First-principles data

SrZnGeS4 (#82) | DFT (r2SCAN) (remark: without LO-TO splitting) | top zone-centre optical mode 397 cm-1
MgNb2Ir3 (#123) | PET-OMat-S (machine-learned potential) (remark: without LO-TO splitting) | top zone-centre optical mode 309 cm-1
Sc2TeSe (#160) | PET-OMat-S (machine-learned potential) (remark: without LO-TO splitting) | top zone-centre optical mode 244 cm-1
CsAuTe (Cmcm) | BEEF-vdW (remark: without LO-TO splitting) | top zone-centre optical mode 171 cm-1
Ni3C (#167), -1% uniaxial deformation along [11-20] | DFT-PBEsol (remark: without LO-TO splitting) | top zone-centre optical mode 710 cm-1
TiVSi (P4/nmm), -2% uniaxial strain along [100] | DFT-PBEsol (remark: without LO-TO splitting) | top zone-centre optical mode 414 cm-1
Ba3Ti2O7 (#42), -2.25% [010] uniaxial strain, lateral dimensions fixed | DFT-PBEsol (remark: without LO-TO splitting) | top zone-centre optical mode 658 cm-1
hexagonal Na3P (#194) | PET-OMAD-S (machine-learned potential) (remark: without LO-TO splitting) | top zone-centre optical mode 231 cm-1
K2Li2ThO4 (#12) | DFT (r2SCAN) (remark: without LO-TO splitting) | top zone-centre optical mode 570 cm-1
Cd3Zn2Se2Te3 (#44) | Stillinger-Weber (force field) (remark: without LO-TO splitting) | top zone-centre optical mode 305 cm-1
BiSbAs2 (R3m), -0.5% uniaxial strain along [1-100] | r2SCAN+D3(BJ) (remark: without LO-TO splitting) | top zone-centre optical mode 220 cm-1
BiTaO4 (#8) | r2SCAN+D3(BJ) (remark: without LO-TO splitting) | top zone-centre optical mode 760 cm-1
Sn5SSe4 (#139) | SevenNet-l3i5 (machine-learned potential) (remark: without LO-TO splitting) | top zone-centre optical mode 162 cm-1
VMo2CrO6 (#146), pressure: 2 GPa | DFT-PBEsol (remark: without LO-TO splitting) | top zone-centre optical mode 701 cm-1
IrPtSn4 (#123), (001) biaxial strain, ε = +1.6% | DFT-PBEsol (remark: without LO-TO splitting) | top zone-centre optical mode 190 cm-1
WTiCN (#160), pressure: 7.5 GPa | DFT-PBEsol (remark: without LO-TO splitting) | top zone-centre optical mode 731 cm-1
LaCa4Mg (P4/mmm) | DFT-PBEsol (remark: without LO-TO splitting) | top zone-centre optical mode 193 cm-1
WN2 (Fd-3m) | DFT (r2SCAN) (remark: without LO-TO splitting) | top zone-centre optical mode 1251 cm-1
HgF2 (#62), +3% uniaxial deformation along [100] | DFT (r2SCAN) (remark: without LO-TO splitting) | top zone-centre optical mode 388 cm-1
Zr3RuAl3Sn2 (#189) | MACE-MPA-0 (machine-learned potential) (remark: without LO-TO splitting) | top zone-centre optical mode 325 cm-1
Gd2CN2O2 (#164) | DFT-PBEsol (remark: without LO-TO splitting) | top zone-centre optical mode 2095 cm-1
KTl2TaO4 (#8), (001) biaxial strain, ε = -1% | DFT-PBEsol (remark: without LO-TO splitting) | top zone-centre optical mode 836 cm-1
NaGaP2Se3S3 (#1) | r2SCAN+D3(BJ) (remark: without LO-TO splitting) | top zone-centre optical mode 556 cm-1
Zn2AlNO2 (#36) | DFT-PBEsol (remark: without LO-TO splitting) | top zone-centre optical mode 763 cm-1
MgMn2O8 (#164) | rVV10 (remark: without LO-TO splitting) | top zone-centre optical mode 981 cm-1
spinel Ni2GeO4 | hybrid DFT (HSE06) (remark: without LO-TO splitting) | top zone-centre optical mode 771 cm-1
AlNiP (#129) | PET-OMat-S (machine-learned potential) (remark: without LO-TO splitting) | top zone-centre optical mode 437 cm-1
Mg2CoZn2Hg (#12), lattice parameters set to Mg2CoZn2Cu values | DFT (r2SCAN) (remark: without LO-TO splitting) | top zone-centre optical mode 362 cm-1
Al2InGaN4 (#38) | HSE12s+SOC (remark: without LO-TO splitting) | top zone-centre optical mode 754 cm-1
LaPdZnGe2 (#119) | SevenNet-l3i5 (machine-learned potential) (remark: without LO-TO splitting) | top zone-centre optical mode 217 cm-1
Ba2CuO3 (Immm), +0.75% biaxial strain in the (001) plane | DFT-PBEsol (remark: without LO-TO splitting) | top zone-centre optical mode 481 cm-1
YIrNiP2 (#119) | MACE-MPA-0 (machine-learned potential) (remark: without LO-TO splitting) | top zone-centre optical mode 340 cm-1